Simulation summary

With DFT-r2SCAN, we obtain for ScSCl [Pmmn] (temperature: 600, doping: 21) a conductivity mass for n-type doping of 10²¹ cm⁻³ at 600 K of 1.73 mₑ, an n-type Fermi surface complexity factor Nv*K* (10²¹ cm⁻³, 600 K) of 3.6, a maximum n-type power factor along the best axis at 600 K (τ = 10 fs) of 91.0 μW/(cm K²), a conductivity effective mass m*c at 600 K for a hole concentration of 10²¹ cm⁻³ of 1.06 mₑ, a Fermi surface complexity factor at a hole concentration of 10²¹ cm⁻³ and 600 K of 1.2 and a doping-optimized p-type power factor along the most favorable axis at 600 K for a 10 fs scattering time of 30.4 μW/(cm K²).
Calculations on ScOCl [R-3m] (temperature: 600, doping: 21) with DFT-r2SCAN yield a conductivity mass for n-type doping of 10²¹ cm⁻³ at 600 K of 1.73 mₑ, an n-type Fermi surface complexity factor Nv*K* (10²¹ cm⁻³, 600 K) of 1.4, a maximum n-type power factor along the best axis at 600 K (τ = 10 fs) of 37.5 μW/(cm K²), a conductivity effective mass m*c at 600 K for a hole concentration of 10²¹ cm⁻³ of 3.34 mₑ, a Fermi surface complexity factor at a hole concentration of 10²¹ cm⁻³ and 600 K of 0.8 and a doping-optimized p-type power factor along the most favorable axis at 600 K for a 10 fs scattering time of 30.1 μW/(cm K²).
With DFT-r2SCAN, we obtain for sodium cerium phosphide (Na2CeP2) [P-3m1] (temperature: 600, doping: 21) a conductivity mass for n-type doping of 10²¹ cm⁻³ at 600 K of 80.62 mₑ, an n-type Fermi surface complexity factor Nv*K* (10²¹ cm⁻³, 600 K) of 0.1, a maximum n-type power factor along the best axis at 600 K (τ = 10 fs) of 7.1 μW/(cm K²), a conductivity effective mass m*c at 600 K for a hole concentration of 10²¹ cm⁻³ of 2.12 mₑ, a Fermi surface complexity factor at a hole concentration of 10²¹ cm⁻³ and 600 K of 4.7 and a doping-optimized p-type power factor along the most favorable axis at 600 K for a 10 fs scattering time of 83.7 μW/(cm K²).
Calculations on CaCl2-type PtO2 (temperature: 600, doping: 21) with DFT-r2SCAN yield a conductivity mass for n-type doping of 10²¹ cm⁻³ at 600 K of 1.77 mₑ, an n-type Fermi surface complexity factor Nv*K* (10²¹ cm⁻³, 600 K) of 7.2, a doping-optimized n-type power factor at 600 K for a 10 fs scattering time of 89.7 μW/(cm K²), a maximum n-type power factor along the best axis at 600 K (τ = 10 fs) of 98.8 μW/(cm K²), a conductivity effective mass m*c at 600 K for a hole concentration of 10²¹ cm⁻³ of 1.72 mₑ and a Fermi surface complexity factor at a hole concentration of 10²¹ cm⁻³ and 600 K of 6.5.
Calculations on silver copper titanium selenide (AgCu3TiSe4) [P-43m] (temperature: 600, doping: 21) with DFT-r2SCAN yield a conductivity mass for n-type doping of 10²¹ cm⁻³ at 600 K of 3.95 mₑ, an n-type Fermi surface complexity factor Nv*K* (10²¹ cm⁻³, 600 K) of 1.6, a maximum n-type power factor along the best axis at 600 K (τ = 10 fs) of 32.7 μW/(cm K²), a conductivity effective mass m*c at 600 K for a hole concentration of 10²¹ cm⁻³ of 1.40 mₑ, a Fermi surface complexity factor at a hole concentration of 10²¹ cm⁻³ and 600 K of 3.4 and a doping-optimized p-type power factor along the most favorable axis at 600 K for a 10 fs scattering time of 48.6 μW/(cm K²).
With r2SCAN with spin-orbit coupling, we obtain for Ba2TiSnO6 [Fm-3m] (temperature: 600, doping: 21) a conductivity mass for n-type doping of 10²¹ cm⁻³ at 600 K of 4.93 mₑ, a doping-optimized n-type power factor at 600 K for a 10 fs scattering time of 39.4 μW/(cm K²), a maximum n-type power factor along the best axis at 600 K (τ = 10 fs) of 39.4 μW/(cm K²), a conductivity effective mass m*c at 600 K for a hole concentration of 10²¹ cm⁻³ of 2.11 mₑ, a maximum p-type power factor at 600 K (τ = 10 fs) of 62.1 μW/(cm K²) and a doping-optimized p-type power factor along the most favorable axis at 600 K for a 10 fs scattering time of 62.1 μW/(cm K²).
With DFT-r2SCAN, we obtain for nickel hafnium sulfide (NiHfS2) [P6_3mc] (temperature: 600, doping: 21) a conductivity mass for n-type doping of 10²¹ cm⁻³ at 600 K of 1.25 mₑ, an n-type Fermi surface complexity factor Nv*K* (10²¹ cm⁻³, 600 K) of 5.1, a maximum n-type power factor along the best axis at 600 K (τ = 10 fs) of 71.8 μW/(cm K²), a conductivity effective mass m*c at 600 K for a hole concentration of 10²¹ cm⁻³ of 0.84 mₑ, a Fermi surface complexity factor at a hole concentration of 10²¹ cm⁻³ and 600 K of 0.6 and a doping-optimized p-type power factor along the most favorable axis at 600 K for a 10 fs scattering time of 13.8 μW/(cm K²).